{"compound": "Ga6AlInAs7Sb", "space_group": "Cm", "system": "-1% uniaxial strain along [001]", "method": "LAK", "directional harmonic mean hole mass ⟨1/mh*⟩⁻¹ [m₀]": 0.200}
{"compound": "CaMgSn2O6", "space_group": "Pmn21", "system": "on the lattice of CaMgTi2O6", "method": "DFT (r2SCAN)", "remark": "doubtful", "directional harmonic mean hole mass ⟨1/mh*⟩⁻¹ [m₀]": 2.390}
{"compound": "Al₄Ga₂P₃Sb₃", "space_group": "Pmm2, no. 25", "method": "DFT (r2SCAN)", "directional harmonic mean hole mass ⟨1/mh*⟩⁻¹ [m₀]": 0.220, "energy relative to the P4̄m2 ordering with 22% unlike pairs [meV/atom]": 0.574}
{"compound": "Cs₂AgBiBr₆ (CABB)", "space_group": "Fm3̄m, no. 225", "system": "pressure: 1.5 GPa", "method": "DFT (PBEsol)", "directional harmonic mean hole mass ⟨1/mh*⟩⁻¹ [m₀]": 0.316}
{"compound": "In₂ZnGeO₆", "space_group": "R3, no. 146", "method": "MVS", "directional harmonic mean hole mass ⟨1/mh*⟩⁻¹ [m₀]": 2.081}
{"compound": "H₈NC₃Cl", "space_group": "P2₁/c, no. 14", "system": "+2.4% strain along [010], no Poisson relaxation", "method": "PBEsol+D3", "directional harmonic mean hole mass ⟨1/mh*⟩⁻¹ [m₀]": 3.913}
{"compound": "Sr2LuO3F", "space_group": "P4/nmm", "method": "DFT (r2SCAN)", "directional harmonic mean hole mass ⟨1/mh*⟩⁻¹ [m₀]": 1.469}
{"compound": "SrAl₂O₄ (strontium aluminate)", "space_group": "Ama2, no. 40", "method": "DFT (PBEsol)", "remark": "doubtful", "directional harmonic mean hole mass ⟨1/mh*⟩⁻¹ [m₀]": 2.018}